{"formula": "Ba2ScInO5", "sg": "Ima2", "xc": "r2SCAN meta-GGA", "volume [Å³ per atom]": 16.8}
{"formula": "Ac1 B2 C2 Th1", "sg": "C2/m", "xc": "r2SCAN meta-GGA", "volume [Å³ per atom]": 16.8}
{"formula": "Ga4 Ge3 Ni3", "sg": "Im-3m", "xc": "r2SCAN meta-GGA", "volume [Å³ per atom]": 14.9}
{"formula": "Cu7 Ir1", "sg": "Fm-3m", "xc": "r2SCAN meta-GGA", "volume [Å³ per atom]": 11.9}